First-principles data

[HISS+SOC] Ba₃Li₂Zn in P4/mmm: calculated bandgap energy = 0.00 eV
[vdW-DF3-opt2] BiSb₃SeTe₅ in Pm: calculated bandgap energy = 0.00 eV
[GGA-PBEsol] AlNOZn in Pca2₁: calculated bandgap energy = 2.21 eV
[GGA-PBEsol] ε-Bi₂O₃, +1.5% biaxial strain in the (100) plane: calculated bandgap energy = 2.34 eV; vs measured: unstrained Bi2O3 (α, monoclinic, P21/c): band gap = 2.8 eV
[GGA-PBEsol] AgIr2CuAl4 in P4mm: calculated bandgap energy = 0.00 eV
[r²SCAN] S₂SnTe₂Ti in C2, on the lattice of WSnS2Te2: calculated bandgap energy = 0.42 eV
[GGA-PBEsol] AlCaIr₂Y in C2: calculated bandgap energy = 0.00 eV
[HSE] half-Heusler GeHfPt in F4̄3m: calculated bandgap energy = 1.51 eV
[HSE] Au₆Cs₂SSe₃ in Cm, on the lattice of Fr2Au6Se3S: calculated bandgap energy = 2.56 eV
[rMGGAC] RuC4O4 in Ibam: calculated bandgap energy = 2.41 eV
[HSE06+D3(BJ)] 1T-PdSe2 in P-3m1, at 4 GPa: calculated bandgap energy = 0.00 eV; vs measured: PdSe2 (orthorhombic, Pbca): band gap = 0.4 eV (polycrystal, thermal gap, p-type)
[HSE] NbPd₄ in I4/m, -1% biaxial strain in the (001) plane: calculated bandgap energy = 0.00 eV